formula & symmetry & case & theory & ΔE$_{sub}$ [eV] \\
\hline
Hf$_2$Nb$_2$CN$_3$ & P4/mmm & Ti$_{Hf}$ center (next to 6 N), 1 in 8 & r2SCAN+SOC & 0.05 \\
Ru$_2$FeAl & R$\bar{3}$m & Ir$_{Ru}$ center, 1 in 16 & DFT-PBEsol & -0.41 \\